Simulation summary

crystal; system; method; remark; result
MoO2(C2H5)I on Mo(110); -; r2SCAN+rVV10//rev-vdW-DF2; the same calculation in rev-vdW-DF2 missed its lab check; E_form (ref. Mo(s), CH4(g), HI(g), H2O(g), H2(g)) -3.96 eV
substitutional F on the O site in amorphous Ga-Zn-O (Ga:Zn = 2:1); at an O site originally bonded to Ga at 1.84 Å, Ga at 1.86 Å, Ga at 1.89 Å, Fermi level at the conduction band minimum, against ½F2 and ½O2; DD-PBE0; "a learned potential made the glass; not checked against measurements; one site in one model; includes a lasting rearrangement of the glass"; energy of formation for charge state -1 1.07 eV
Sn on Ga's site near the interface of amorphous HfO2 on amorphous InGaZnO4; 3.3 Å into the amorphous InGaZnO4 from interface 1, at a site bonded to 4 O, Fermi level at the VBM of amorphous InGaZnO4, against grey Sn and α-Ga; HSE06 hybrid DFT; "one site in one model; includes a wider rearrangement of the stack; not converged with the cell's size; a hybrid's energy for a metal is a doubtful reference; not checked against measurements"; formation energy for a defect charge of +1 -1.54 eV
N on O's site in amorphous In-Ga oxide (In:Ga = 2:1); at an O site originally bonded to Ga at 1.83 Å, In at 2.03 Å, In at 2.11 Å, Fermi level at the conduction band minimum, against ½N2 and ½O2; r2SCAN meta-GGA; "a learned potential made the glass; not checked against measurements, and a related check on crystals missed; one site in one model"; "energy of formation for charge state +1 5.30 eV; energy of formation for charge state -1 4.54 eV"